Calculated properties

compound & symmetry & method & result \\
\hline
Mg2ZnN2 & P3m1 & r2SCANh & total magnetic moment per atom 0.00 μ_B/atom \\
Zr2Pd2In & P4/mbm & DFT (r2SCAN) & modulus of rigidity (G) 51.4 GPa; Young's modulus E 137 GPa \\
ordered Rb$_{0.5}$Na$_{0.5}$FeO$_2$ & C2, No. 5 & DFT (PBE) & total magnetic moment per atom 0.00 μ_B/atom \\
AgMnSeI & Cc & DFT (r2SCAN) & cell volume per atom 30.1 A^3/atom \\